First-principles data

4H-SiC (P6_3mc), B-Be pair (B_Si–Be_Si), 4H polytype, charge 0, spin 1/2, on the hexagonal site of Si and the hexagonal site of Si, about C1 symmetry, nucleus: Si with 4 C at 1.86 to 1.93 Å, 1.86 Å from the atom with the most spin by DD-PBE0 on HSE06 geometries (remark: the cell is far too small for this state; the isotropic part lacks core polarization) -> A_iso(²⁹Si) 8.61 MHz, ²⁹Si anisotropic hyperfine parameter b (with A∥ = a + 2b) -0.82 MHz